Computed values

Crystal, Symmetry, System, Method, Remark, net magnetization [Bohr magnetons per atom], experimental value
Mn3Pt, P-4m2, +1.6% uniaxial strain along [100], DFT (PBEsol), -, 0.00, -
hexagonal RbVBr3, P6_3/mmc, -, rSCAN, -, 0.60, -
tetragonal GdAg2In, P4/mmm, P4/mmm order with 67% unlike pairs, DFT (PBEsol), -, 1.81, -
tetragonal Hf2CrIr, P4/mmm, -, r2SCAN meta-GGA, -, 0.25, -
VPd3, Pm-3m, -0.5% biaxial strain in the (001) plane, r2SCAN meta-GGA, -, 0.35, -
cubic MnAl, Pm-3m, +0.5% biaxial strain in the (110) plane, r2SCAN meta-GGA, -, 1.60, -
cubic perovskite TlNiF3, -, -2% biaxial strain in the (110) plane, Hartree-Fock, -, 0.00, "unstrained TlNiF3 (6H, P63/mmc): saturation moment per atom 0.084 μB (77 K)"
trigonal VTi2Si2C5, P3m1, +3% biaxial strain in the (11-20) plane, AM05, -, 0.05, -
orthorhombic FePtNi3, Imm2, -, r2SCAN meta-GGA, -, 1.13, -
tetragonal NaNiTl2F6, I4/mmm, -, HSE06 hybrid DFT, -, 0.10, -
monoclinic ScMnO3, P2_1/c, -, MS1, not the ground state, 0.80, -
Fe2B, I4/mcm, -, DFT (PBEsol), -, 1.09, saturation moment per atom 1.27 μB (extrapolated to 0 K)
RuCo2GeSi2, Amm2, -, MS-PBEl, -, 0.31, -
monoclinic Ca2V3O8, C2/m, "+1.5% biaxial strain in the (001) plane, other dimensions held", HISS, -, 0.23, -
tetragonal MnIr2Al3, P4/mmm, -2.4% biaxial strain in the (110) plane, DFT (PBEsol), -, 0.25, -
cubic MnPtCoSn, F-43m, at 4 GPa, r2SCAN meta-GGA, -, 1.49, -
orthorhombic CrGa2Bi2, Ibam, -, DFT (PBEsol), -, 0.39, -
triclinic MnC18N5H16O4, P-1, -, RS-DDH, -, 0.09, -
tetragonal La2GdAg, I4/mmm, -, r2SCAN meta-GGA, -, 2.12, -
tetragonal ZnRhCo2C, P4/mmm, -, mBEEF, -, 0.24, -
tetragonal Mn5Ni, P4/mmm, -, DFT (PBEsol), doubtful, 0.18, -
Pt5Ni4Co, P4/mmm, +1.8% shear strain between [110] and [001], DFT (PBEsol), -, 0.59, -
orthorhombic Co4Al3Ni, Immm, -, DFT (PBEsol), -, 0.57, -
cubic Rb3CrH6, Fm-3m, -, B1WC, -, 0.30, -
monoclinic Co4Cu5Ni, P2/m, -0.8% uniaxial strain along [100], EV93, -, 0.73, -
cubic PuCo2, Fd-3m, -, PBEsol+SOC, doubtful, 0.00, -
tetragonal NdScOS2, P4/nmm, -, r2SCAN meta-GGA, -, 0.58, -
HfMn2Ni9, P4/mmm, -, DFT (PBEsol), -, 0.73, -
orthorhombic MnFePtNi5, Amm2, -, r2SCAN+rVV10, -, 1.36, -
MgMnSe2, P-4m2, at 3 GPa, DFT (PBEsol), -, 1.25, -
tetragonal Ti3Co2Cu2, I4/mmm, at 3 GPa, r2SCAN meta-GGA, doubtful: two programs disagree under PBEsol, 0.23, -
VHg, P21/m, on the lattice of VAu, mBEEF, -, 0.13, -